According to r2SCAN+rVV10, C14H9BrOS (space group P21) has a G of 6.6 GPa, a Young modulus of 16.9 GPa, a Poisson's coefficient ν of 0.28, a D_calc of 1.87 g/cm^3, a modulus of hydrostatic compression of 12.9 GPa and a universal elastic anisotropy index of 1.7.
At the r²SCAN level, Rh3PdAl4 (space group #123) (remark: metallic, and in good metals electrons carry most of the heat) shows a bulk-to-shear modulus ratio of 2.18, a longitudinal wave velocity of 6.35 km s⁻¹, a transverse wave speed c_T of 3.39 km s⁻¹, a Debye velocity of 3.78 km s⁻¹, a Debye characteristic temperature of 473 K and a minimum phonon thermal conductivity of 1.3 W/m·K.